Within rev-vdW-DF2, H$_{2}$(a) → 2 H(a) over Pt(111) (remark: this method missed its lab check; the path may rise further; probably too high; it probably has a faster way to split; only an estimate, as no saddle converged) is found to have a barrier height from the adsorbed reactant to the transition state of 0.04 eV and an E$_{a}$,app (from the gas-phase reactant) of -0.02 eV.
the reaction C2H4* → 2 CH2* on N/Ti-terminated TiN(100) was studied in rev-vdW-DF2 (remark: this method missed its lab check), where its barrier height from the adsorbed reactant to the transition state equals 2.72 eV and its E$_{a}$,app (from the gas-phase reactant) equals 2.29 eV.
the reaction CH2C(O)CC(CH)O* → CH2C(O)CCO* + CH* on Ir(211) was studied in rev-vdW-DF2 (remark: this method missed its lab check), where its barrier height from the adsorbed reactant to the transition state equals 1.33 eV.
the reaction CH2C(CH)OH* → CH2C(CH)O* + H* on Ru(0001) was studied in RPBE//rev-vdW-DF2, where its barrier height from the adsorbed reactant to the transition state equals 0.77 eV.
CH$_{3}$CH(CH$_{3}$)NCCH$_{2}$* dissociation to CH$_{3}$C(CH$_{3}$)NCCH$_{2}$* + H* on the NiSi(111) surface exposing both Ni and Si was studied in optB88-vdW//rev-vdW-DF2 (remark: the same calculation in rev-vdW-DF2 missed its lab check), where its barrier height from the adsorbed reactant to the transition state equals 1.01 eV and its E$_{a}$,app (from the gas-phase reactant) equals -1.68 eV.
Within r²SCAN+rVV10//rev-vdW-DF2, Al(N(CH$_{3}$)$_{2}$)Br* → AlBr* + N(CH$_{3}$)$_{2}$* on the Al-terminated Al$_{3}$Ta(110) surface (remark: the same calculation in rev-vdW-DF2 missed its lab check) is found to have a barrier height from the adsorbed reactant to the transition state of 1.26 eV.
MoO(OH)Cl$_{2}$* → MoO$_{2}$Cl$_{2}$* + H* on the Mo/N-terminated β-Mo$_{2}$N(001) surface was studied in RPBE//rev-vdW-DF2, where its barrier height from the adsorbed reactant to the transition state equals 1.05 eV.
the reaction Mo(CH2CHCH2)Cp(CO)2* → MoCp(CO)2* + CH2CHCH2* on Mo(110) precovered with 1.1 (Cp) per nm² (1.75 nm² cell) was studied in RPBE//rev-vdW-DF2 (remark: it may split as it lands; the saddle has no imaginary mode on a rigid slab), where its barrier height from the adsorbed reactant to the transition state equals 0.03 eV.
Within rev-vdW-DF2, the reaction chain-C6* → 2 CCC* on Si-terminated MnP-type RhSi(011) (axes b < a < c) (chain-C6: a chain of bare carbon atoms) (remark: this method missed its lab check) is found to have a barrier height from the adsorbed reactant to the transition state of 1.25 eV.
the formation of 2 iodine adatoms from adsorbed I2 on silicon-terminated tetragonal MoSi$_{2}$(112) was studied in RPBE//rev-vdW-DF2 (remark: the saddle is mainly another motion than the bond's breaking), where its barrier height from the adsorbed reactant to the transition state equals 0.11 eV and its E$_{a}$,app (from the gas-phase reactant) equals -0.68 eV.
Within optB88-vdW//rev-vdW-DF2, the reaction SiClOC(CH3)(CHC(CH3)(O))* → SiOC(CH3)(CHC(CH3)(O))* + Cl* on Si-terminated CoSi2(111) (remark: the same calculation in rev-vdW-DF2 missed its lab check) is found to have a barrier height from the adsorbed reactant to the transition state of 1.02 eV.
Within r²SCAN+rVV10//rev-vdW-DF2, the reaction Co(CH3CH(CH3)NCHCHNC(CH3)CH3)* → Co* + CH3CH(CH3)NCHCHNC(CH3)CH3* on Al/Co-terminated CoAl(110) (remark: the same calculation in rev-vdW-DF2 missed its lab check; the energy of spin polarization is rev-vdW-DF2's; the saddle has no imaginary mode on a rigid slab; the program warned about an electronic state; may be too high, as its change with spin is borrowed; the slab's lower magnetic state isn't used) is found to have a barrier height from the adsorbed reactant to the transition state of 1.28 eV.
the reaction Ti(CH3CH(CH3)O)(CH3C(CH3)O)* → Ti(CH3CH(CH3)O)* + CH3C(CH3)O* on Si-terminated C49-TiSi2(021) (axes a < c < b) was studied in RPBE//rev-vdW-DF2 (remark: the surface itself rearranges), where its barrier height from the adsorbed reactant to the transition state equals 0.97 eV.
Within rev-vdW-DF2, the dissociation of adsorbed CH$_{3}$CHC(O)CHCHCHCH into adsorbed CH$_{3}$CHC(O)CHCHCHC and H on Rh(111) (remark: this method missed its lab check) is found to have a barrier height from the adsorbed reactant to the transition state of 0.41 eV.
CH$_{2}$CHCHC* dissociation to CHCHCHC* + H* on the CoSi(100) surface exposing both Co and Si was studied in RPBE//rev-vdW-DF2, where its barrier height from the adsorbed reactant to the transition state equals 0.36 eV.
Within RPBE//rev-vdW-DF2, the dissociation of adsorbed CH$_{2}$CNH into adsorbed CH$_{2}$CN and H on Cu(111) (remark: the reactant is unbound in this method, so this means little) is found to have a barrier height from the adsorbed reactant to the transition state of 0.52 eV.
cleavage of fluorine from surface-bound SiHF$_{2}$, with SiHF and F both staying adsorbed, on Mo$_{3}$Si(110) terminated by silicon was studied in RPBE//rev-vdW-DF2, where its barrier height from the adsorbed reactant to the transition state equals 0.51 eV.
Within RPBE//rev-vdW-DF2, the dissociation of adsorbed CH$_{2}$ into adsorbed CH and H on Ni(111) is found to have a barrier height from the adsorbed reactant to the transition state of 0.32 eV.
the dissociation of adsorbed CH$_{3}$N(CH)CH$_{2}$CN(CH$_{3}$)CH$_{3}$ into adsorbed CH$_{3}$N(CH)CH$_{2}$CN(CH$_{2}$)CH$_{3}$ and H on Co(0001) was studied in r²SCAN+rVV10//rev-vdW-DF2 (remark: the same calculation in rev-vdW-DF2 missed its lab check; its magnetic state may differ from rev-vdW-DF2's), where its barrier height from the adsorbed reactant to the transition state equals 0.99 eV.
Within RPBE//rev-vdW-DF2, Hf(NH$_{2}$)Br* dissociation to Hf(NH)Br* + H* on the HfN(100) surface exposing both Hf and N (remark: the program warned about an electronic state; the barrier may be too low, as DFT didn't follow the whole path) is found to have a barrier height from the adsorbed reactant to the transition state of 0.83 eV.
Within optB88-vdW//rev-vdW-DF2, the CHOH* → CH* + OH* reaction on nickel-terminated δ-Ni$_{2}$Si(100) (axes b < a < c) (remark: the same calculation in rev-vdW-DF2 missed its lab check) is found to have a barrier height from the adsorbed reactant to the transition state of 0.99 eV.
the reaction ScCp2* → Sc(Cp)* + (Cp)* on Al/Sc-terminated Al3Sc(111) was studied in r²SCAN+rVV10//rev-vdW-DF2 (remark: the same calculation in rev-vdW-DF2 missed its lab check), where its barrier height from the adsorbed reactant to the transition state equals 0.66 eV.
the reaction AlH(N(CH3)2)2* → Al(N(CH3)2)2* + H* on Al-terminated RuAl(100) was studied in r²SCAN+rVV10//rev-vdW-DF2 (remark: the same calculation in rev-vdW-DF2 missed its lab check), where its barrier height from the adsorbed reactant to the transition state equals 1.46 eV and its E$_{a}$,app (from the gas-phase reactant) equals -2.14 eV.
Within RPBE//rev-vdW-DF2, Al(C$_{2}$H$_{5}$)$_{2}$(a) → Al(C$_{2}$H$_{5}$)(a) + C$_{2}$H$_{5}$(a), NiAl(110), Al/Ni termination (remark: the saddle has no imaginary mode on a rigid slab) is found to have a barrier height from the adsorbed reactant to the transition state of 0.61 eV.